Calculated properties

formula & space group & system & theory & energy to exchange two nearby atoms [eV] \\
\hline
IrLa4Mg & #216 & La_Mg + Mg_La antisite pair, charge: 0 & DFT (r2SCAN) & 0.79 \\
GaMg2N4P & #31 & Ga_Mg + Mg_Ga antisite pair, charge: 0 & DFT (r2SCAN) & 0.17 \\
Gd3NOSe2 & #12 & N_O + O_N antisite pair, charge: 0 & DFT (r2SCAN) & 0.32 \\
rocksaline MgMoN2 & - & Mg_Mo + Mo_Mg antisite pair, charge: 0 & DFT (r2SCAN) & 5.75 \\